Calculated properties

[rev-vdW-DF2] CHOH adsorbed on Ir(111) with an Cl precoverage of 7.8 nm⁻², slab cell with a surface area of 1.03 nm² (remark: the layer rearranges into a higher form than its reference, and a lower one may exist; the search may have missed a lower arrangement of the layer): net atoms-in-molecules (AIM) charge of the adsorbate = 0.24 e, ΔWF on adsorption = -0.20 eV, highest adsorbate normal-mode frequency (harmonic approximation) = 3020 cm-1
[rev-vdW-DF2] Rh(Me-amd)(CO)2 adsorbed on Rh(111) precovered with 23.5 B per nm², 1.57 nm² cell, Me-amd: N,N'-dimethylacetamidinate (remark: the surface itself rearranges; an adsorbed state may be short-lived; the layer has a lower arrangement that the search missed; the search may have missed a lower arrangement of the layer): net atoms-in-molecules (AIM) charge of the adsorbate = -2.69 e, ΔWF on adsorption = -0.61 eV
[rev-vdW-DF2] Si2H6 adsorbed on Si-terminated IrSi(011) (axes b < a < c) precovered with 7.6 Si per nm², 1.57 nm² cell: net atoms-in-molecules (AIM) charge of the adsorbate = -0.05 e, ΔWF on adsorption = -0.05 eV, highest adsorbate normal-mode frequency (harmonic approximation) = 2157 cm-1
[rev-vdW-DF2] cyclo[C(CH2CH2)CHCHCHCH]* on Al/Ru-terminated RuAl(110): net atoms-in-molecules (AIM) charge of the adsorbate = -1.00 e, work function shift on adsorption at 1 adsorbate per 1.01 nm² = -0.87 eV, highest adsorbate normal-mode frequency (harmonic approximation) = 3087 cm-1
[rev-vdW-DF2] SiH3 adsorbed on Si-terminated PtSi(011) (axes b < a < c) carrying 17.7 preadsorbed Pt per nm², slab cell with a surface area of 1.58 nm² (remark: a bond is so stretched that an adsorbate may be little more than its pieces): net atoms-in-molecules (AIM) charge of the adsorbate = 0.89 e, ΔWF on adsorption = -0.17 eV, highest adsorbate normal-mode frequency (harmonic approximation) = 2110 cm-1
[rev-vdW-DF2] CHNH2 adsorbed on η2-CuAl(001) terminated by Al and Cu (axes b < c < a): net atoms-in-molecules (AIM) charge of the adsorbate = -1.44 e, work function shift on adsorption at 1 adsorbate per 1.23 nm² = -0.39 eV, highest adsorbate normal-mode frequency (harmonic approximation) = 3331 cm-1
[r²SCAN+rVV10] EtOH adsorbed on GaN(10-10), with one NH2 on each top Ga and one H on each top N, undissociated, 1.01 molecules/nm²: net QTAIM charge of the adsorbate = -0.07 e, vacuum-level change caused by the adsorbate = -0.08 eV
[rev-vdW-DF2] SiH3Cl adsorbed on Ni-terminated δ-Ni2Si(100) (axes b < a < c) precovered with 13.4 Si per nm², 1.05 nm² cell: net atoms-in-molecules (AIM) charge of the adsorbate = -0.03 e, ΔWF on adsorption = -0.28 eV, highest adsorbate normal-mode frequency (harmonic approximation) = 2198 cm-1
[rev-vdW-DF2] SiH3 adsorbed on the Mo(110) surface with 2.3 preadsorbed acetylacetonate ligands per nm², 1.75 nm² cell, acac: acetylacetonate (remark: the layer has a lower arrangement that the search missed): net atoms-in-molecules (AIM) charge of the adsorbate = -0.59 e, ΔWF on adsorption = -0.03 eV, highest adsorbate normal-mode frequency (harmonic approximation) = 2054 cm-1
[rev-vdW-DF2] (CH3)3CNH2 adsorbed on Ru(0001) with an Cl precoverage of 5.9 nm⁻², slab cell with a surface area of 1.02 nm²: net atoms-in-molecules (AIM) charge of the adsorbate = 0.16 e, ΔWF on adsorption = -0.73 eV, highest adsorbate normal-mode frequency (harmonic approximation) = 3336 cm-1